Crystal & Space group & Case & Method & Result & measured \\
\hline
Fe4Rh3Ir9 & Pm-3n & - & DFT-r2SCAN & V/N 13.7 Å³ per atom & - \\
PbBe(CO3)2 & C2 & - & DFT-HSE06 & HSE06 Young's modulus 43 GPa; shear modulus μ 17 GPa; bulk modulus (K) 32 GPa; minimum shear modulus 2.8 GPa; relative contribution of the least compressible direction to the bulk compressibility -20.0 % & - \\
Y2HfH7 & P-3m1 & - & DFT-r2SCAN & bulk modulus B0 108 GPa & - \\
Ni2SiO5 & C2 & - & r2SCAN+U & largest site-resolved magnetic moment 1.68 μ_B; magnetic polarization J 0.00 T; energy of the lowest non-ferromagnetic order relative to the ferromagnetic state -77 meV per magnetic atom & - \\
Ba6Bi2O11 & Cm & spin-paired calculation & DFT-r2SCAN & mass per unit volume 6.32 g/cm³; atomization energy per atom 4.78 eV/atom & - \\
Pd3Ge2O5 & P2/c & - & DFT-r2SCAN & V/N 11.1 Å³ per atom & - \\
Yb2MoN4 & I4/mmm & - & DFT-r2SCAN & V/N 12.8 Å³ per atom & - \\
Fe3InO6 & P-3m1 & - & r2SCAN+rVV10 & ΔHf -1.70 eV/atom & - \\
TmMnC & P42/mmc & - & DFT-r2SCAN & transport spin polarization for the optimal current direction 47 %; largest altermagnetic band splitting 1.88 eV; average altermagnetic (AM) splitting of opposite-spin bands 0.943 eV; energy of the lowest non-altermagnetic order relative to the lowest altermagnetic order 0.9 meV per magnetic atom & - \\
Bi7CoO6(BO3)4 & P1 & - & r2SCAN+rVV10 & ΔHf -1.68 eV/atom & - \\
cubic CrN & - & spin-paired calculation & DFT-r2SCAN & mass per unit volume 6.71 g/cm³; atomization energy per atom 4.35 eV/atom; density of states at the Fermi level 1.749 per eV per atom & CrN (NaCl type, Fm-3m): cohesive energy 5.14 eV per atom; CrN (fcc, Fm-3m): density 6.12 g/cm³ \\
La2YRhO6 & Pc & - & r2SCAN+rVV10 & ΔHf -3.11 eV/atom & - \\